Calculated properties

With r2SCAN, we obtain for an In atom (with a share of the trapped electrons; neighbours O at 2.16, 2.22, 2.23 and 2.26 Å; nearest metal Zn at 2.95 Å; 2.74 Å from the defect) at interstitial H (charge -1; as a hydroxyl; nearest metals In at 2.6 Å, In at 2.7 Å, In at 2.9 Å, Ga at 3.1 Å and In at 3.3 Å) in a-InGaZnO4 (low density, 5.53 g/cc) (remark: a learned potential made the glass; metals trap two of the electrons, and in HSE06 such forms are almost never as stable as charge +1) a number of s electrons gained within the atom's sphere on introducing the defect of 0.07.